Calculated properties

amorphous indium gallium zinc oxide with an atomic ratio of In:Ga:Zn = 4:2:3, O atom (neighbours Zn at 1.93 Å (which has 4 O), Zn at 2.06 Å (4 O), Zn at 2.07 Å (4 O), In at 2.18 Å (5 O); 2.58 Å from the defect) at an O vacancy (charge +2; the missing O was bonded to 2 In and 2 Zn; nearest metals In at 2.2 Å, Zn at 2.3 Å, Zn at 2.4 Å, In at 2.5 Å and In at 3.4 Å), 1 eV broadening, energy scale calibrated to ZnO's measured peak
functional: r2SCAN with a full core hole
remark: not checked against measurements; a learned potential made the glass
O K-edge σ_abs at peak 1 of 2: 1.01 Mb
O K-edge XAS peak cross-section (peak 2 of 2): 0.76 Mb

the reaction SiH3CH2CHCH2* → CH2CHCH2* + SiH3* on Si-terminated PtSi(011) (axes b < a < c)
functional: r2SCAN+rVV10//rev-vdW-DF2
remark: not checked against measurements
ΔrE for separately adsorbed species: -0.67 eV

C + Br⁻ dissociation channel of gas-phase CBr⁻
functional: ωB97M-V//ωB97X-D3(BJ)
remark: not checked against measurements
ΔE_diss(0 K): 1.54 eV

amorphous In-Ga oxide (In:Ga = 2:1), O atom (bonded to 2 In and 2 Ga at 1.91 to 2.26 Å), defect-free, quenched sample 1
functional: LAK on r2SCAN geometries
remark: such values missed their lab check; a learned potential made the glass
nuclear quadrupole coupling constant C_Q of ¹⁷O: 2.32 MHz

loss of one H atom from adsorbed CH3CHCHCH2 to the Ir(211) surface, leaving CH2CHCHCH2* and H*
functional: rev-vdW-DF2
remark: this method missed its lab check
energy barrier for the surface reaction from the adsorbed initial state: 0.38 eV

amorphous Ga-Zn oxide (Ga:Zn = 1:5), Zn atom (bonded to 4 O; 4.00 Å from the defect) at interstitial H (charge -1; as H on metal; nearest metals Zn at 1.7 Å, Zn at 2.0 Å, Zn at 2.2 Å, Zn at 3.0 Å and Ga at 3.2 Å)
functional: HSE06 on r2SCAN geometries
remark: such values missed their lab check; a learned potential made the glass; usually not the lowest form at this charge
zinc-67 quadrupolar coupling C_Q: -18.5 MHz

pristine Mo(110), reaction Ru(tmm)(CO)3 → C7H5O3Ru* + H* (by C-H scission; Ru(tmm)(CO)3 = tricarbonyl(trimethylenemethane)ruthenium) at a full inhibitor layer of 3-hexyne (bound by hexyne → C6H9* + ½ H2; 3.3 per nm²), less one molecule per cell,, 1.54 nm² cell, gas at 10 Pa
functional: transition-state theory on rev-vdW-DF2//r2SCAN+rVV10
remark: not checked against measurements; an unconfirmed saddle; assumes that the H is carried off; with estimated vibrations
base-10 logarithm of the per-site net rate in s⁻¹ at 150 °C, assuming no competing reactions: -1.9
base-10 logarithm of the per-site net rate in s⁻¹ at 250 °C, assuming no competing reactions: -0.4
base-10 logarithm of the per-site net rate in s⁻¹ at 350 °C, assuming no competing reactions: -0.8

Si(100)-(2×1):H with H–Si–Si–H dimers, O atom (in Cl2HMoO; bonded to Mo) of reacted MoO2Cl2 (split into Cl2HMoO (with H from the slab, on Si) and O (on Si)), coverage 0.85 per nm²
functional: HSE06 ΔSCF on r2SCAN+rVV10 geometries
remark: its lab check passed, but had no case like this; other products may be lower; less sure, as electrons probably drifted into a level that the hole pulls down
binding energy Eb of the oxygen 1s level with respect to the vacuum level of the surface without adsorbates (calibrated to one measured line): 535.93 eV

H_O in a-InZnO (In:Zn = 1:2), mean over sites, Fermi level at the conduction band minimum, against ½O2 and ½H2
functional: DD-PBE0
remark: a learned potential made the glass; not checked against measurements
formation energy of the defect in the +1 charge state: 2.86 eV

hydroxylated α-Al2O3(0001), with 15.3 bridging OH per nm², band of the Si-H stretch of SiH2 bonded to Cl and O (2 modes per cell) at the reacting site after the step O-H* + SiH2Cl2 → O-SiH2Cl* + HCl, 1.4 nm² cell
functional: rev-vdW-DF2
remark: not checked against measurements; the product may have lower forms
infrared intensity I⊥ (per cell, field perpendicular to the surface plane): 4.6 km/mol

wz-Al0.83Sc0.17N with a cation-site La concentration of 8.33%, stress-free, one quasi-random Al36Sc8La4N48 cell
functional: DFT-r2SCAN
longitudinal bulk acoustic wave velocity along the c axis, open circuit: 8.77 km/s

an isolated pair of neutral Si and Se atoms, lowest electronic state found, relative to the separate atoms
functional: scalar-relativistic LDA
remark: not checked against measurements
E_int at R = 0.2 Å: 9007.2 eV
E_int at R = 0.25 Å: 5620.4 eV
E_int at R = 0.3 Å: 3648.5 eV
E_int at R = 0.35 Å: 2469.3 eV
E_int at R = 0.4 Å: 1742.8 eV
E_int at R = 0.45 Å: 1277.2 eV

F in place of O at the head-to-tail 90° domain wall on (101) in tetragonal PbTiO3, charge +1, defect at (0, 0.5, 0.5) of the non-polar parent's cell, one defect per 89 Å² of wall
functional: r2SCAN on r2SCAN+rVV10 geometries
remark: not checked against measurements; the periodic cell distorts the wall's potential step; uncorrected for its images' field, which can attract the wall
defect binding energy at the domain wall, where positive values favour binding: 0.035 eV
abs(E_domain 1 − E_domain 2) of the defect: 0.010 eV

amorphous In-Ga-Zn oxide (In:Ga:Zn = 1:3:6), O atom (bonded to 1 Ga and 3 Zn; 2.78 Å from the defect) at an O vacancy holding one H (charge +1; as H on metal; the missing O was bonded to 2 Ga and 1 Zn; nearest metals Ga at 1.8 Å, Zn at 2.3 Å, Ga at 2.3 Å, Zn at 3.1 Å and Ga at 3.1 Å)
functional: DFT-r2SCAN
remark: such values missed their lab check; a learned potential made the glass
nuclear quadrupole coupling constant C_Q of ¹⁷O: 2.15 MHz
asymmetry ηQ of the quadrupole coupling tensor: 0.83

bare W(110), reaction SiH(NMe2)3 → SiH(NMe2)2* + NMe2* (SiH(NMe2)3 = tris(dimethylamino)silane) at a full inhibitor layer of (dimethylamino)trimethylsilane (bound by SiMe3(NMe2) → SiC5H14N* + ½ H2; 2.0 per nm²), 1.48 nm² cell
functional: rev-vdW-DF2//r2SCAN+rVV10
remark: not checked against measurements; other bonds change too; the inhibitors move aside, over an unknown barrier
reaction energy from the separated reactants to the adsorbed products: 0.83 eV

amorphous In2O3, O atom (bonded to 3 In; 3.13 Å from the defect) at interstitial H (charge -1; as a hydroxyl; nearest metals In at 2.3 Å, In at 2.6 Å, In at 2.7 Å, In at 2.8 Å and In at 3.0 Å)
functional: HSE06 on r2SCAN geometries
remark: such values missed their lab check; a learned potential made the glass; it may ionize in a larger cell; metals trap two of the electrons, and in HSE06 such forms are almost never as stable as charge +1; includes a lasting rearrangement of the glass
nuclear quadrupole coupling constant C_Q of ¹⁷O: 4.96 MHz

non-crystalline InGaZnO4, O atom (of a hydroxyl; neighbours Zn at 1.99 Å (which has 4 O), Zn at 2.04 Å (6 O), In at 2.15 Å (6 O); H at 1.007 Å; 1.01 Å from the defect) at interstitial H (charge +1; as a hydroxyl; nearest metals Zn at 2.3 Å, Zn at 2.3 Å, Zn at 2.6 Å, Zn at 2.6 Å and In at 2.8 Å)
functional: r2SCAN ΔSCF
remark: a learned potential made the glass; without the cell's charged background, about 0.2 eV higher per unit of positive charge
O 1s BE shift vs. mean O BE of the defect-free film: 0.83 eV

the gas-phase dissociative ionization e⁻ + InCl(PH3) → InCl + PH3⁺ + 2 e⁻
functional: PBE0-D3(BJ)//ωB97X-D3(BJ)
remark: not checked against measurements
0 K thermochemical limit for the reaction: 9.94 eV

MnP-type NiSi(010) / C (7 atoms/nm²) / MnP-type NiSi(010) stack, listed from the bottom up, close-packed rows parallel
functional: DFT-PBEsol
remark: the same calculation in r2SCAN missed its lab check; an idealized interface; a lower structure may exist
minimum work of separation: 2.68 J/m2

pristine Cu(111), reaction Hf(NMe2)4 → Hf(NMe2)3* + NMe2* (Hf(NMe2)4 = tetrakis(dimethylamido)hafnium) at a full inhibitor layer of CF3COOH (bound by CF3COOH → C2O2F3* + ½ H2; 6.1 per nm²), 1.48 nm² cell, gas at 10 Pa
functional: transition-state theory on r2SCAN+rVV10
remark: not checked against measurements; a lower path may exist; from a constrained structure, not a true saddle; the adsorbed precursor is ionized, so this holds only at about one per cell; the inhibitors move aside, over an unknown barrier; with estimated vibrations
log10 of the prefactor of the reaction from the adsorbed state in s⁻¹ at 250 °C: 9.9
log10 k_fwd (k_fwd in s⁻¹, adsorbed reactant) at 250 °C: -36.0

adsorbed CH3CHC on β-phase Mo2N(001) with a mixed Mo–N termination
functional: r2SCAN+rVV10//rev-vdW-DF2
remark: the same calculation in rev-vdW-DF2 missed its lab check
ΔE_form (ref. CH4(g) and H2(g)): 2.01 eV

gas-phase dissociation Ru(acac)(cod) → Ru(acac) + cod, acac: acetylacetonato, cod: 1,5-cyclooctadiene
functional: ωB97M-V//ωB97X-D3(BJ)
remark: not checked against measurements; a ground state's spin is unsure
bond dissociation energy (BDE) at 0 K: 3.69 eV

solid Zr(C6H6NO)2(NMe2)2 (C6H6NO has SMILES Cc1cccc([O-])n1), molecular crystal, space group P-1, 2 formula units per primitive cell, hypothetical packing copied from the Ti analogue
functional: r2SCAN+rVV10//rev-vdW-DF2
remark: the same calculation in rev-vdW-DF2 missed its lab check on differences between like compounds
static sublimation energy without vibrational contributions: 139.9 kJ mol⁻¹
subl. enthalpy (298 K, ΔE_static − 2RT approximation): 134.9 kJ mol⁻¹

monoclinic (P21/c) Hf0.5Zr0.5O2 with Ce on 6.25% of the cation sites, clamped to the polar phase's (001) plane at -3% biaxial strain, in its own lowest orientation, one quasi-random Hf15Zr15Ce2O64 cell
functional: r2SCAN+rVV10
remark: not checked against measurements
mean static k value at fixed strain: 18.3
ε⊥ at constant strain (long axis ∥ film normal, twofold axis in the film plane): 16.0
average high-frequency dielectric constant ε∞: 4.90
lowest principal static κ at fixed strain: 15.7
intermediate principal component of the static permittivity tensor (clamped): 19.0
maximum principal value of the clamped static dielectric tensor (constant strain): 20.1

wurtzite GaN in P63mc, hexagonal, Mg substituting for Ga, charge 0, spin 1/2, about C1 symmetry, nucleus: N with 3 Ga at 1.90 to 1.91 Å and 1 Mg at 2.05 Å, with the most spin, mean of 2 alike
functional: PBEsol on HSE06 geometries
remark: may not be the lowest state of this charge; the cell is far too small for this state; not a gapped ground state in this method
a_iso(¹⁴N): 0.73 MHz
dipolar hyperfine coupling T of ¹⁴N (A∥ = A_iso + 2T): 1.49 MHz
¹⁴N NQCC: -1.69 MHz
site spin magnetisation (Voronoi-cell integration): 0.037 electrons

α-AlF3 in R-3c, C on F's site
functional: r2SCAN with HSE06 band edges
remark: a further charge may be stable; a charge may not be stable
minimum stable charge q_min: -3 e

the reaction CH3OH* → CH2OH* + H* on Ru/Si-terminated CsCl-type RuSi(110)
functional: harmonic transition-state theory on RPBE//rev-vdW-DF2
200 °C forward rate constant, log10(k/s⁻¹): 1.5
300 °C forward rate constant, log10(k/s⁻¹): 3.5
400 °C forward rate constant, log10(k/s⁻¹): 4.9
log10 of the reverse rate coefficient in s⁻¹ per surface site at 300 °C, for unit coverages of the reacting species: 9.7
log₁₀ of the surface reaction probability per collision from the gas phase at 300 °C: -12.9

H-precovered 4H-SiC(0001) surface with bilayer steps, bare only where the reaction needs open sites, reaction SiH2(g) → SiH2* (addition to dangling bonds; the Si atom bridges the two sites) at two neighbouring atoms of a step's edge (bare C and bare C), 2.62 nm² cell
functional: r2SCAN+rVV10
remark: a structure isn't fully relaxed
difference in zero-point energy between the transition state and the separated reactants: 0.19 eV
zero-point energy correction to the reaction energy from the separated reactants to the product: 0.20 eV

amorphous Si3N4 with 4.3×10¹⁴ cm⁻² NH2 and 4.3×10¹⁴ cm⁻² NH, reaction N-H* + MoO2Cl2 → N-MoO2Cl* + HCl at a full inhibitor layer of methanesulfonic acid (bound by MeSO3H + NH2* → CH3SO3* + NH3; 3.4 per nm²), 1.16 nm² cell
functional: rev-vdW-DF2//r2SCAN+rVV10
remark: not checked against measurements; its edge-sharing tetrahedra may be unusually reactive; one patch of a glass that a learned potential made; the slab has a lower form
apparent activation energy relative to the separated reactants: 1.17 eV
energy barrier with respect to the adsorbed state: 1.75 eV
reaction energy from the separated reactants to the adsorbed products: 0.22 eV
E(separated products) − E(separated reactants): 0.49 eV

gaseous Fe(acac)2, acac: acetylacetonato
functional: ωB97M-V//PBE0-D3(BJ)
spin multiplicity of the lowest-energy spin state: 5

ZB GaAs, migration of the O interstitial, path: the lowest for long-range travel, charge 0
functional: DFT-HSE06
activation barrier for hopping: 1.78 eV

amorphous SiO2 surface bearing 4.1 OH groups per nm², reaction O-H* + AlMe3 → O-AlMe2* + CH4 (AlMe3 = trimethylaluminium) at a full inhibitor layer of (dimethylamino)trimethylsilane (bound by SiMe3(NMe2) + H* → SiC3H9* + C2H7N; 2.8 per nm²), less one molecule per cell,, 1.45 nm² cell, gas at 10 Pa
functional: transition-state theory on r2SCAN+rVV10
remark: not checked against measurements; one patch of a glass that a learned potential made; the slab has a lower form; with estimated vibrations
Arrhenius activation energy at 250 °C, relative to the adsorbed state: 0.62 eV
log10 of the prefactor of the reaction from the adsorbed state in s⁻¹ at 250 °C: 13.1
log10 k_fwd (k_fwd in s⁻¹, adsorbed reactant) at 250 °C: 7.1
log10(k_rev/s⁻¹) at 250 °C: -11.8
kB T² d ln k_des/dT for the gaseous product at 250 °C: 0.09 eV
log10 of the pre-exponential of the product desorption step in s⁻¹ at 250 °C: 12.9